Simulation summary

crystal & space group & system & method & remark & result \\
\hline
TaRh2Zn & P4/mmm & - & hybrid DFT (HSE06) & - & calculated energy band gap 0.00 eV \\
ZrRhAg2 & I4/mmm & - & DFT-LDA & - & min. optical phonon freq. at Γ (imag. as negative) 126.0 cm-1 \\
LiBeP & P63/mmc & - & SCAN & - & calculated energy band gap 1.83 eV \\
HfZrRh2Sb2 & R3m & - & DFT (PBEsol) & - & Debye temperature from elastic constants 324.4 K \\
Al3AsSb2 & Imm2 & at a pressure of 1.5 GPa & DFT (r2SCAN) & - & min. optical phonon freq. at Γ (imag. as negative) 69.47 cm-1; direction-averaged lattice contribution to the thermal conductivity at room temperature 43.96 W m⁻¹ K⁻¹; average κL at room temperature (isotopically pure) 45.01 W m⁻¹ K⁻¹ \\
Cd3ZnSe3Te & Cm & at a pressure of 3 GPa & Stillinger-Weber (force field) & without LO-TO splitting & highest optical phonon frequency at Γ 311 cm-1 \\
LuSbO4 & Cmmm & - & DFT (r2SCAN) & without LO-TO splitting & highest optical phonon frequency at Γ 771 cm-1 \\
GaAl4N3As2 & R3m & - & LAK & - & DOS within ~0.2 eV of EF 0.125 states/eV per atom \\
LaTi2Ir3 & P4/mmm & - & LAK & doubtful: it includes the strain energy of another functional's geometry & formation energy per atom -0.92 eV per atom \\
BeHgZnSe3 & Imm2 & - & PET-OMat-S (machine-learned potential) & without LO-TO splitting & highest optical phonon frequency at Γ 471 cm-1 \\
SrZnSi & P6_3/mmc & in the BaZnSi lattice & HISS & without LO-TO splitting & highest optical phonon frequency at Γ 262 cm-1 \\
SrAgCuZn & R3m & - & hybrid DFT (HSE06) & - & mean atomic volume 23.4 Å³ per atom \\